Computed values

compound  system  functional  remark  result
H-terminated Si(100)-(2×1) (one H per dimer atom)  surface Si atom (bonded to H and 2 Si, and to N of the adsorbate; 0.1 Å above the adsorbate-free surface's top heavy atom) beside reacted Sn(NMe2)4 (split into C6H18N3Sn (on Si) and C2H6N (on Si)), coverage 0.85 × 10¹⁴ cm⁻²  r2SCAN ΔSCF on r2SCAN+rVV10 geometries  its lab check passed, but had no case like this; other products may be lower  Si 2p3/2 core-electron binding energy (CEBE) from the adsorbate-free substrate's vacuum level on a scale anchored to one measured line 104.45 eV; Si 2p3/2 chemical shift referenced to the substrate's own Si 2p3/2 line 0.60 eV; Si 2p3/2 core-level shift excluding final-state screening, relative to the same line of the substrate 0.09 eV; final-state term of ΔE_B(Si 2p3/2) relative to the substrate peak 0.51 eV
amorphous SiO₂ surface with OH at an areal density of 4.1 nm⁻²  Si atom (in Cl5Si2; bonded to 3 Cl and Si) of the adsorbed product of the step O-H* + Si2Cl6 → O-Si(SiCl3)Cl2* + HCl (SiCl3 = trichlorosilyl), coverage 0.69 × 10¹⁴ cm⁻²  HSE06 ΔSCF on r2SCAN+rVV10 geometries  its lab check passed, but had no case like this; one small patch, and a learned potential made the glass; the surface is metastable, as it has a lower form; the product may have lower forms  Si 2p3/2 core-electron binding energy (CEBE) from the adsorbate-free substrate's vacuum level on a scale anchored to one measured line 108.78 eV; Si 2p3/2 chemical shift referenced to the substrate's own Si 2p3/2 line -0.13 eV
clean NiSi(010) surface (indexed in Pnma with b as the shortest axis)  surface Si atom (bonded to 4 Ni and Si, and to F of the adsorbate; 0.1 Å above the adsorbate-free surface's top heavy atom) beside reacted hexafluorobutadiene (split into C4F5 (on Ni and Si) and F (on Si)), coverage 0.89 × 10¹⁴ cm⁻²  PBEsol ΔSCF on r2SCAN+rVV10 geometries  its lab check passed, but had no case like this; the thin slab distorts; the surface is metastable, as it has a lower form; other products may be lower  Si 2p3/2 core-electron binding energy (CEBE) from E_F on a scale anchored to one measured line 100.32 eV; Si 2p3/2 chemical shift referenced to the substrate's own Si 2p3/2 line 0.55 eV